HSE06 gives the (101̄0) surface plane of hexagonal CuAuO₂ (P6₃/mmc) (film thickness 7.7 Å) (remark: doubtful: it includes the strain energy of another functional's geometry) a surface energy per unit area of 0.4 J/m2. mBEEF gives Ti4MoIr3 (I4/mmm) an average DOS within approximately ±0.4 eV of the Fermi level of 0.590 states/eV per atom. PBEsol gives the (010) surface plane of monoclinic YHf₅N₆ (C2/m) (film thickness 14.5 Å) (remark: doubtful) an average DOS within approximately ±0.2 eV of the Fermi level of 0.377 states/eV per atom. HSE06 predicts that the (110) surface of In5Sn6 (C2/m) (16.2 Å film) has a calculated E_gap of 0.0 eV. HSEsol predicts that triclinic LaNiCu₂ (P1̄) has a calculated E_gap of 0.0 eV. BEEF-vdW gives an Au_Rh center (site 2 of 3) in orthorhombic La₂Rh₄NiAs₃ (C222) (1 in every 12 substituted) an average DOS within approximately ±0.4 eV of the Fermi level of 0.810 states/eV per atom, a spin polarization P close to the Fermi level of -8.01 %, a total magnetization of the cell of 1.743 μB and a largest on-site spin moment of 0.380 μB. r2SCAN gives monoclinic AgInSeSO₈ (Cm) a mean interatomic distance between selenium and its 4 nearest neighbouring atoms of 1.655 Å and a mean interatomic distance between sulfur and its 4 nearest neighbouring atoms of 1.479 Å. r2SCAN gives a N_O center (3-fold site) in monoclinic CaPt₂AuO₆ (C2/m) (1 in every 18 substituted) a cell length a of 7.251 Å, a lattice parameter b of 10.29 Å, a cell parameter along the c axis of 3.281 Å, an average distance from the impurity site to the 3 nearest atoms of 2.015 Å and a relative change in mean atomic volume of -0.655 %. r2SCAN predicts that a (100)-oriented film of Ru₄Ir₄Co (film thickness ~8 Å, plane indexed on the ordered lattice, Pt replacing the outermost Ir atoms) has a net magnetization of 0.2 μ_B/atom. PBEsol predicts that a neutral Sn_In center (site 1 of 3) in tetragonal Sr₂Ag₃In₄Sn (P4̄m2) (30-atom host supercell, chemical potentials taken from the elemental phases) has an E_form of -0.2 eV. HSE03 gives tetragonal BaV₂P₂ (I4/mmm) an average DOS within approximately ±0.4 eV of the Fermi level of 0.533 states/eV per atom. LDA gives the (112̄0) surface plane of rhombohedral AgAl₆ (R3̄m) (film thickness 7.2 Å) an average DOS within approximately ±0.2 eV of the Fermi level of 0.394 states/eV per atom. PBEsol gives TaRh (P4/nmm) a formation enthalpy of -0.4 eV/atom. WC predicts that a Hf_Mg center in NaCl-type magnesium selenide (1 in every 16 substituted) (remark: doubtful: the moment doesn't fit the electron count, so bands are partly filled on this k-mesh) has a calculated largest spacing between adjacent energy levels near the Fermi level of 1.946 eV and a calculated occupied-unoccupied gap of 0.000 eV. In the lab, undoped MgSe (zinc blende, F-43m) shows a band gap of 4.05 eV (300 K). HSE06 predicts that tetragonal CsCl₂ (I4/mmm) has a cell length a of 4.877 Å, a cell parameter along the c axis of 21.63 Å, a density of 2.631 g/cm^3, an average distance from each atom to its closest neighbor of 2.798 Å and a shortest interatomic distance of 2.066 Å. HSE06 predicts that the (010) surface of Fe4Co (Fmmm) (7.9 Å film) (remark: doubtful: it includes the strain energy of another functional's geometry) has a surface energy per unit area of 2.3 J/m2. r2SCAN predicts that Ga substituting for Sn (site 2 of 2) in CaPd12Sn3 (P4/mmm) (1 in 6) has an average DOS within approximately ±0.4 eV of the Fermi level of 0.552 states/eV per atom. MS-PBEl predicts that an Y_Mg center in akimotoite (magnesium metasilicate) (R3̄) (1 in every 8 substituted) has a substitutional energy of 3.3 eV. MACE-MPA-0 (machine-learned potential) gives orthorhombic SmCoGe (Pnma) a formation enthalpy of -0.6 eV/atom. PBEsol gives tetragonal YPd₅Sn (P4/mmm) a formation enthalpy of -0.7 eV/atom. PBEsol predicts that a Ba_La center in tetragonal La₂Ir₃CoSi₄ (P4̄m2) (1 in every 6 substituted) (remark: doubtful: it relaxed to a cell whose proportions differ from the given one's by over 8%) has a substitutional energy of 1.8 eV. r2SCAN predicts that a Mo_Fe center in rhombohedral Zr₂Nb₃Fe (R3̄m) (1 in every 4 substituted) has an average DOS within approximately ±0.4 eV of the Fermi level of 0.943 states/eV per atom. PBEsol gives a neutral Csᵢ center in orthorhombic CsGaH₄ (Pnma) (48-atom host supercell, chemical potentials taken from the elemental phases) an E_form of 1.5 eV. PBEsol gives a neutral V_Ni center in tetragonal Rb₂NiF₄ (I4/mmm) (28-atom host supercell, chemical potentials taken from the elemental phases) (remark: doubtful) an E_form of 1.8 eV.